compound, system, functional, remark, lowest-energy charge state with the Fermi level at the valence-band maximum of monoclinic HfO₂ [e], q_stable (EF at CBM of m-HfO₂) [e]
an O vacancy near the interface of monoclinic HfO2(001) on amorphous SiO2, "3.5 Å into the monoclinic HfO2 from interface 2, at a site bonded to 3 Hf", HISS, one site in one model; shallow levels aren't counted; the defect moves or rebonds away from this site; a nearby site is lower; a lower state of another sort isn't counted, 2, -2